With DFT (PBEsol), we obtain for Fe3Pd5 [Pm, no. 6] a net magnetic moment of 1.28 μB/atom.
Calculations on WVSe2Te2 [P3m1, no. 156] (fixed WMoSe2Te2 cell) with rev-vdW-DF2 yield a net magnetic moment of 0.14 μB/atom.
Calculations on NiAg [Pm-3m] with DFT-LDA yield a net magnetic moment of 0.07 μB/atom.
With r2SCAN meta-GGA, we obtain for TlMnTiF7 [Cmcm, no. 63] a net magnetic moment of 0.50 μB/atom.
Calculations on BiVSe4 [Cm, no. 8] with DFT-LDA yield a net magnetic moment of 0.00 μB/atom.
Calculations on ScMn2AlAs [I4mm, no. 107] (fixed GdMn2AlAs cell) with DFT (PBEsol) yield a net magnetic moment of 0.83 μB/atom.
With SCAN, we obtain for Mn3Co3Sn2 [P4mm, no. 99] (remark: not the ground state) a net magnetic moment of 1.63 μB/atom.
Calculations on Cr2HfCN2 [I4/mmm, no. 139] with AM05 (remark: not the ground state) yield a net magnetic moment of 0.80 μB/atom.
With DFT (PBE), we obtain for Sb2RuAlO6 [C2/m, no. 12] a net magnetic moment of 0.05 μB/atom.
Calculations on SrNiO2 [Cmcm, no. 63] (collinear AFM, moments changing sign from one (100) plane to the next) with DFT (PBEsol) yield a net magnetic moment of 0.00 μB/atom.
With r2SCAN meta-GGA, we obtain for CrMnTe2 [Pmma, no. 51] (optimized starting from Pmc2_1) (remark: doubtful: it relaxed to a cell whose proportions differ from the given one's by over 8%) a net magnetic moment of 2.22 μB/atom.
With PBE+U, we obtain for Sc2FeAlO6 [P4/mmm, no. 123] (12 GPa) a net magnetic moment of 0.29 μB/atom.
Calculations on FePt9 [P-6m2, no. 187] with DFT (PBEsol) yield a net magnetic moment of 0.37 μB/atom.
Calculations on MoVS3Se [P3m1, no. 156] (-3.6% (0001) biaxial strain, out-of-plane dimension fixed) with DFT-LDA yield a net magnetic moment of 0.00 μB/atom.
Calculations on FePtNi6 [P4/mmm, no. 123] with BLYP yield a net magnetic moment of 0.86 μB/atom.
With vdW-DF-cx, we obtain for ordered Sn0.5Ge2.5V2 [Imm2, no. 44] (fixed SnSi4Ge5 cell) (remark: doubtful) a net magnetic moment of 0.06 μB/atom.
With DFT (PBE), we obtain for MnNi2Cu [Cmmm, no. 65] (remark: not the ground state; doubtful) a net magnetic moment of 0.95 μB/atom.
Calculations on Sr2Cu3O4Br2 [I4/mmm, no. 139] (uniaxial strain ε = -0.5% along [001]) with DFT (PBEsol) yield a net magnetic moment of 0.08 μB/atom.
With DFT (PBE), we obtain for Cr2Co5Ge5 [Cmcm, no. 63] a net magnetic moment of 0.08 μB/atom.
Calculations on NiFe [P-6m2, no. 187] ([1-100], [0001] shear strain component = +1.5%) with optB88-vdW yield a net magnetic moment of 1.55 μB/atom. Experiment gives unstrained Fe0.5Ni0.5 (alloy, Fm-3m) a saturation moment per atom of 1.56 μB (single crystal, 300 K, disordered, volume magnetization).
With DFT (PBEsol), we obtain for NbMnGe [P-62m, no. 189] a net magnetic moment of 0.24 μB/atom.
With PBE+D2, we obtain for MnZn3 [Pm-3m, no. 221] (remark: not the ground state) a net magnetic moment of 0.61 μB/atom.
With AM05, we obtain for hcp Co [P6_3/mmc, no. 194] a net magnetic moment of 1.57 μB/atom. Experiment gives it a saturation moment per atom of 1.72 μB (extrapolated to 0 K).
With PBE+D3(BJ), we obtain for VZr3S2Se6 [Pm, no. 6] (fixed HfZr3S2Se6 cell) a net magnetic moment of 0.09 μB/atom.
Calculations on Gd2GaAlO6 [R3] with r2SCAN meta-GGA yield a net magnetic moment of 1.40 μB/atom.
Calculations on TmAs [Fm-3m, no. 225] (fixed TmSb cell) with r2SCAN meta-GGA yield a net magnetic moment of 0.87 μB/atom.
Calculations on Hf2ZrMoO8 [Amm2, no. 38] with DFT (PBE) yield a net magnetic moment of 0.17 μB/atom.
With DFT (PBE), we obtain for Pb2FeNbO6 [P4/mmm, no. 123] a net magnetic moment of 0.43 μB/atom.
Calculations on rhombohedral CrI3 with r2SCAN+rVV10 yield a net magnetic moment of 0.75 μB/atom. Experiment gives it a saturation moment per atom of 0.775 μB (BiI3 type).
Calculations on CoNiO2 [R-3m, no. 166] (ε_biax = -2.4% in the (11-20) plane) with DFT (PBEsol) yield a net magnetic moment of 0.25 μB/atom.
Calculations on VWS4 [P-6m2, no. 187] (1 GPa) with optB88-vdW yield a net magnetic moment of 0.12 μB/atom.
Calculations on L12 Ni3Fe with TPSS yield a net magnetic moment of 1.20 μB/atom. In experiments on it, the saturation moment per atom is 1.2 μB (Cu3Au type, 0 K, ordered state).